Calculated properties

compound	symmetry	case	method	result
monoclinic Sn3TeSe3	P21/m	-	optB86b-vdW	calculated bandgap energy 0.0 eV
hexagonal BiSF(11-20) surface	P63mc	8.1 Å film	N12	E_vac − E_VBM 5.5 eV